At the DFT (r2SCAN) level, an extra In atom in amorphous CaMgSi2O6 (charge +2, Fermi level at mid-gap, mean over cells' lowest sites) (remark: not checked against measurements; a learned potential made the glass) shows a solution energy (against bulk In) of 1.46 eV and a solution energy (against a free In atom) of -0.94 eV.